| Formula | Space group | System | Functional | Remark | Result |
|---|---|---|---|---|---|
| Ti₃Ru₄Al | - | (100)-oriented slab, around 9 Å thick, {110} surface in the parent cubic setting, substitutional Ga on the outermost Al sites | HSE06 | - | electron work function 4.50 eV |
| Zr6MnAu | Cmmm | - | r2SCAN | - | volume 20.5 Å^3/atom |
| Al₆AsP₅ | No. 8 | sulfur substitutional on phosphorus (SP) (site 2 of 3), 1-in-15 replacement | r2SCAN | doubtful | energy of substitution 0.33 eV |
| Sr₄BiBr₅ | No. 12 | neutral bromine-site vacancy (VBr) (site 3 of 3), simulation box of 30 atoms | PBEsol | - | computed energy separation between the highest filled and lowest empty states 0.179 eV |
| CuAgB₂F₁₀ | No. 75 | - | SCAN | doubtful: it includes the strain energy of another functional's geometry | enthalpy of formation -2.40 eV/atom |
| Hf₃ZrC₂N₂ | No. 160 | (112̄0) facet, 6.5 Å thick layer | vdW-DF-cx | - | DOS within ~0.2 eV of EF 0.506 states/eV per atom |
| wurtzite ZnSe | No. 186 | germanium substitutional on zinc (GeZn), 1-in-18 replacement | r²SCAN+rVV10 | - | energy of substitution 2.37 eV |
| RbIn₄I₅ | No. 87 | - | PBEsol | - | enthalpy of formation -0.76 eV/atom |
| Na3Sr2CaSb2Bi | Amm2 | (010) surface, 20.9 Å film | vdW-DF2 | doubtful: it includes the strain energy of another functional's geometry | surface energy per unit area 0.61 J m-2 |
| BaAu₂GeS₂Se₂ | No. 18 | - | HSE06 | - | median energy of optical excitations 6.254 eV |
| NaMnCl3 | R-3 | neutral Mn vacancy, 30-atom cell | PBEsol | - | M_tot per cell 23 Bohr magnetons; max. atomic spin moment ms 4.449 Bohr magnetons |
| Sc2AgGa | Fm-3m | neutral C interstitial, 32-atom cell | r2SCAN | - | largest host-atom relaxation distance 0.478 Å |